## Ta-Nb-V compound TaNbV$_4$ (F-43m)
PBEsol results
ρ: 9.015 g/cm³
mean nearest-neighbour (NN) spacing: 2.639 Å
lattice parameter along the a axis: 7.060 Å
mean distance between the vanadium site and the 6 closest atoms: 2.496 Å

## LiMnPO4 (I-4)
PBE results
ρ: 2.894 g/cm³
mean nearest-neighbour (NN) spacing: 1.697 Å
lattice parameter along the a axis: 4.884 Å
unit-cell edge length c: 7.547 Å
min. NN distance for Mn: 2.067 Å
measured: LiMnPO4 (lithiophyllite, Pnma): density 3.542 g/cm³ (X-ray cell)